Simulation summary

Task: estimate the vdW-DF-C09 result for CaPb3Se4 (space group Pm-3m).
Answer: mixing enthalpy with respect to Fm-3m CaSe and Fm-3m PbSe 10.63 meV atom⁻¹